Computed values

Task: estimate the PBEsol ΔSCF on r²SCAN geometries result for a Sc$_{Al}$-Si$_{Al}$ pair in AlN (charge -1, atom: Sc with 4 N at 2.05 to 2.16 Å and 1 Si at 2.59 Å, part of the defect) (remark: such values missed their lab check, which had only other elements).
Answer: core-level Sc 2p binding-energy shift (relative to Sc on Al's site at charge 0) -1.53 eV

Task: estimate the PBEsol ΔSCF on r²SCAN geometries result for a Sc$_{Hf}$-Sc$_{Hf}$ pair in ordered Hf$_{0.5}$Zr$_{0.5}$O$_{2}$ [Pc] (polar orthorhombic phase, Hf and Zr in alternate (001) planes, charge 0, atom: Sc with 7 O at 2.10 to 2.37 Å, part of the defect) (remark: such values missed their lab check, which had only other elements).
Answer: core-level Sc 2p binding-energy shift (relative to Sc on Hf's site at charge -1) 0.19 eV